r2SCAN+rVV10 gives H2 adsorbed on hydroxylated monoclinic ZrO2(-111), with 4.5 bridging OH per nm², carrying the product of O-H* + Ru(EtCp)(dmpd) → O-Ru(EtCp)* + Hdmpd (1.33 nm² cell) (remark: includes a rearrangement of the surface) a shortest distance from the molecule's H to the surface's Zr of 2.60 Å and a net Bader charge of the adsorbed molecule of -0.02 e.